Calculated properties

Calculations on the transition state of the gas-phase protolysis MoO2Br2 + (CH3)3CNH2 → MoO2((CH3)3CNH)Br + HBr (singlet path) with ωB97X-D3(BJ) yield a breaking Mo–Br bond length of 3.58 Å, a MBO of the breaking Mo–Br bond of 0.16, a breaking H–N bond length of 1.37 Å, a MBO of the breaking H–N bond of 0.28, a Mo···N separation in the nascent bond of 2.01 Å and a Mayer bond order of the incipient Mo···N bond of 0.79. With ωB97X-D3(BJ), we obtain for the reactant complex of the gas-phase ligand exchange MoO2Br2 + AlCl3 → MoO2BrCl + AlBrCl2 (singlet) an interatomic distance R(Mo-Br) for the bond cleaved during the reaction of 2.36 Å, a bond order (Mayer) of the Mo–Br bond broken on going from reactants to products of 1.18, an interatomic distance R(Al-Cl) for the bond cleaved during the reaction of 2.17 Å, a bond order (Mayer) of the Al–Cl bond broken on going from reactants to products of 0.85, a Mo-Cl bond distance (bond that forms during the reaction) of 2.85 Å and a Mo-Cl Mayer bond order (bond formed by the reaction) of 0.38. Calculations on the first-order saddle point on the gas-phase ligand-exchange pathway from MoO2Br2 + SiH2Cl2 to MoH(O)2Br + SiHBrCl2 (on the singlet potential energy surface) with ωB97X-D3(BJ) yield a breaking Mo–Br bond length of 2.59 Å, a MBO of the breaking Mo–Br bond of 0.65, a breaking Si–H bond length of 1.61 Å, a MBO of the breaking Si–H bond of 0.48, a Mo···H separation in the nascent bond of 1.82 Å and a Mayer bond order of the incipient Mo···H bond of 0.40. Calculations on the gas-phase reaction MoO2Br2 + cyclo[NHSiH2NHSiH2] → MoO2(NHSiH2NHSiH2Br)Br (second reactant: a molecular model of a silazane ring of two Si; surface modeled: silicon nitride) with ωB97X-D3(BJ) (remark: the new group bends back onto the metal, which a surface may not allow) yield a d(Mo–Br) of the broken bond in the product of 5.58 Å, a Mo-Br Mayer BO (cleaved bond, product) of 0.00, a Mo–N internuclear separation for the product's new bond of 1.95 Å, a Mayer bond order of the new Mo-N bond in the product of 0.99, a Si–Br internuclear separation for the product's new bond of 2.23 Å and a Mayer bond order of the new Si-Br bond in the product of 1.12.